[Sn(CH2N5)(OH)(H2O)2](aq) (distorted seesaw, singlet, ligand bound by 1 ring N; ligand, in any protonation state: 5-aminotetrazolate) was studied in B3LYP-D4/C-PCM with no outer waters, where its highest harmonic vibrational frequency equals 3803 cm^-1.
Within B3LYP-D4/C-PCM with no outer waters, [Zn(C2H2N3)(C2H3N3)(H2O)4]⁺ dissolved in water (octahedral, singlet, ligand bound by 2 ring N, protonated at ring N; ligand, in any protonation state: 1,2,4-triazole) is found to have a highest harmonic vibrational frequency of 3830 cm^-1.